Formula & Theory & Energy relative to the starting structure [eV] \\
\hline
Si: the Si(001) surface with 2 O and 4 H added, and 2 Si removed, structure af11b9 & PBEsol & -0.17 \\